Formula; Case; Theory; Remark; Base-10 logarithm of the reaction rate in s⁻¹ per unoccupied site, starting from the gaseous reactant at 1 Torr and 250 °C; Base-10 logarithm of the reaction rate in s⁻¹ per unoccupied site, starting from the gaseous reactant at 1 Torr and 600 °C; log base 10 of the per-second reaction rate constant of the adsorbed species at 25 °C; log base 10 of the per-second reaction rate constant of the adsorbed species at 250 °C; log base 10 of the per-second reaction rate constant of the adsorbed species at 600 °C
(101) face of α-cristobalite SiO₂ carrying 4.9 NH₂ per nm²; etch step (*O)3Si(NH2) + HF(g) → (*O)2SiF(NH2) + *OH (HF breaking the Si-O back bond, with a neighbouring group of the surface as the proton's relay), 1.63 nm² cell; transition-state theory on HSE06-D3(BJ)//r2SCAN+rVV10; "r2SCAN+rVV10 missed its lab check on barriers; the surface is metastable, as it has a lower form"; -6.1; -2.8; -13.0; -2.0; 3.8